{"compound": "(110)-oriented tetragonal MgTi2Mo surface", "space_group": "P4/mmm", "system": "film 11.4 angstroms in thickness", "method": "PBEsol", "surface energy [J m⁻²]": 1.91}
{"compound": "orthorhombic SiSe2", "space_group": "Ibam", "system": "Pd substituting for Si, 1 in 16", "method": "HSE06+D3(BJ)", "remark": "doubtful", "theoretical widest band gap in the vicinity of the Fermi level [eV]": 1.293, "measured": "undoped SiSe2 (phase not stated): band gap = 2.4 eV"}
{"compound": "cubic CaRhCu4", "space_group": "F-43m", "system": "neutral Ca vacancy, cell size N_atoms = 24", "method": "PBEsol", "density of states within about 0.4 eV of the Fermi energy [states/eV per atom]": 0.446}
{"compound": "Cd3MnS2Se2", "space_group": "C2/m", "method": "PBEsol", "a-axis lattice constant [Å]": 6.657, "cell parameter along the b axis [Å]": 3.834, "lattice parameter c [Å]": 12.87, "theoretical density [g/cm³]": 6.306, "average distance from each atom to its closest neighbor [Å]": 2.678, "mean Mn–neighbor distance (6 nearest neighbors) [Å]": 2.659}
{"compound": "(10-10)-oriented trigonal PdFeTe2 surface", "space_group": "P-3m1", "system": "film 10.3 angstroms in thickness", "method": "LDA", "vacuum work function [eV]": 4.88}
{"compound": "tetragonal BaCuSi", "space_group": "P4/nmm", "method": "HSE06", "density of states within about 0.2 eV of the Fermi energy [states/eV per atom]": 0.415}
{"compound": "Ba2CdTeO6", "space_group": "Fm-3m", "method": "PBEsol", "formation energy from the elements [eV per atom]": -2.01}
{"compound": "Co3CuNi4", "space_group": "P2/m", "method": "HSE06", "net magnetic moment μ [μB per atom]": 1.11}